{"formula": "amorphous W2C with one W atom replaced by Ir", "case": "average over sites", "xc": "r²SCAN", "remark": "not checked against measurements; a learned potential made the glass", "substitutional formation energy referenced to bulk Ir and bulk W [eV]": 0.25}
{"formula": "L12 ZrRh3", "xc": "HSE06", "remark": "not checked against measurements", "S_F, summed over both spins [Å⁻²]": 38.1, "Fermi velocity averaged over the Fermi surface [×10⁵ m/s]": 6.85, "g(E_F), electronic density of states per atom at the Fermi level [states/(eV atom)]": 0.598}
{"formula": "adsorbate-free Mo(110)", "case": "surface Mo atom (bonded to 2 H and 10 Mo, and to P of the adsorbate; 0.1 Å above the adsorbate-free surface's top heavy atom) beside intact adsorbed PH3, θ = 0.89 nm⁻²", "xc": "r2SCAN+rVV10", "remark": "at best metastable, as a reacted form is lower", "d_min(Mo–H) [Å]": 2.11, "largest bond length d(Mo–H) [Å]": 2.12, "shortest Mo-Mo bond distance [Å]": 2.72, "longest Mo–Mo bond length [Å]": 3.17, "interatomic distance of the Mo-P bond (substrate to adsorbate) [Å]": 2.86}
{"formula": "zinc-blende AlP", "sg": "F-43m", "case": "Na on Al's site, charge -2, no free-carrier scattering, 1e20 defects/cm³", "xc": "HSE06 (partly with r2SCAN force constants) + T-matrix and Boltzmann transport", "remark": "the same calculation in r2SCAN missed its lab check on dopants that give free carriers; the defect's scattering is probably a little low", "300 K lattice thermal conductivity with phonon MFPs boundary-limited to 20 nm [W/(m·K)]": 10.0, "300 K lattice thermal conductivity with phonon MFPs boundary-limited to 100 nm [W/(m·K)]": 18.9, "300 K lattice thermal conductivity with phonon MFPs boundary-limited to 1000 nm [W/(m·K)]": 30.5}